r2SCAN run on ZrNbAs (I4/mmm, no. 139), +1.6% equibiaxial strain in (001), other strain components zero finished: lowest optical phonon at the zone centre (negative if imaginary) = 105.5 cm⁻¹
HISS run on Sr2CuIn3 (Cm, no. 8), in the unit cell of Sr2AuIn3 finished: calculated band gap = 0.00 eV
r2SCAN run on TaNb3As2P2 (Cm, no. 8) finished: energy of formation = -0.92 eV/atom
PBEsol run on cadmium orthosilicate (I4/mmm, no. 139), in the unit cell of Sr2SiO4 (remark: without LO-TO splitting) finished: top optical phonon = 582 cm-1
r2SCAN+SOC run on LaSn2Sb (P4/mmm, no. 123) finished: density of states within about 0.2 eV of the Fermi level = 0.534 states/eV per atom
HSE06 run on TaPd2Al (P4/mmm, no. 123), (001) in-plane biaxial strain of +1% (remark: without LO-TO splitting) finished: top optical phonon = 284 cm-1
rVV10 run on MgBeSn2As4 (I-4, no. 82) (remark: doubtful: the gap is so narrow that the bands may be inverted) finished: hole mass (harmonic mean over directions) = 0.070 m_e
r2SCAN+D3(BJ) run on YFI2 (P63/mmc), -1.5% biaxial strain in the (11-20) plane finished: energy relative to the unstrained cell = 2.264 meV/atom, mean in-plane stress, positive in tension = -0.897 GPa
HSE06 run on BeCu2SiTe4 (I-42m, no. 121) finished: energy of formation = -0.26 eV/atom
HSE06 run on TaRuCoZn (F-43m) finished: volume = 13.5 Å³/atom
LDA run on SiGe (P3m1), at 3 GPa finished: lowest optical phonon at the zone centre (negative if imaginary) = 58.98 cm⁻¹
HSE06 run on RbNbSe3 (Cmc21), -1% biaxial strain in the (001) plane finished: calculated band gap = 0.47 eV